formula  space group  method  remark  calculated binding energy of the exciton that the optical gap counts [eV]
O3TiTl2  Pnma  the Wannier-Mott model (on r2SCAN's masses and permittivity)  by the Wannier-Mott model  0.25
chalcopyrite BCuS2  -  the Wannier-Mott model (on r2SCAN's masses and permittivity)  by the Wannier-Mott model  0.06